Computed values

According to HSE06@PBE, a sheet of Sb$_2$Se$_3$ (antimony triselenide) (Pnma, #62) (2 layers) has a calculated lowest direct bandgap of 1.341 eV. When bulk Sb2Se3 (Pnma) is measured, the smallest direct gap is 1.22 eV.
According to r2SCAN, neutral In on the Ga site (site 2 of 2) in Ga$_2$AlInO$_6$ (P1, #1) (30-atom cell) has a calculated widest gap in the density of states around E$_F$ of 2.577 eV and a calculated energy gap between occupied and unoccupied states of 2.577 eV.
At the PBE level, Cd substituting for Hg in HgSe (P3221) (1 in 12) shows a c-axis length of 9.992 Å, an average of the 2 shortest interatomic distances from the doping site of 2.639 Å and a relative change in mean atomic volume of -2.705 %.
According to PBE, Ga$_3$B$_2$As$_4$Sb (R3m, #160) has a calculated VBM–CBM gap of 0.00 eV.
According to AM05, a NbTaO$_5$(010) slab (Cm, #8) (5.8 Å film) (remark: doubtful: it includes the strain energy of another functional's geometry) has a surface energy of 0.70 J m-2.
At the r2SCAN level, a sheet of V$_2$ClF$_2$Br$_3$ (remark: doubtful) shows a valence band maximum below the vacuum level of 6.62 eV.
At the optB88-vdW level, Bi2Te3 (R-3m) (remark: doubtful: it includes the strain energy of another functional's geometry) shows an E$_{form}$ of -0.22 eV/atom. Measurements on Bi2Te3 (R-3m) find a formation enthalpy of -77.4 kJ/mol (298 K).
At the PBE level, MoH (P4$_2$/mmc, #131) shows a lattice parameter a of 2.962 Å and a c-axis length of 4.335 Å.
At the LDA level, BeGeAs2 (R3m) shows a DOS within ~0.4 eV of E$_F$ of 0.076 states/eV per atom.
According to PET-OMAD-S (machine-learned potential), AuSbTe$_2$ (R3m, #160) has an average volume per atom of 26.3 Å³/atom.
According to HSE06@PBE, Mg2AsBr (R-3m) has a calculated VBM–CBM gap of 1.41 eV.
At the PET-OMat-S (machine-learned potential) level, Fe (iron) (Fm$\bar{3}$m, #225) shows a K$_0$ of 108 GPa. In experiments on Fe (cubic), the bulk modulus is 166.93 GPa (298 K).